{"compound": "Al2LaO6Y", "space_group": "R32, #155", "method": "GGA-PBE", "formation energy from the elements [eV atom⁻¹]": -3.30}
{"compound": "AgAl3", "space_group": "P-6m2", "method": "PET-MAD-S 1.6 (machine-learned potential)", "formation energy from the elements [eV atom⁻¹]": 0.00}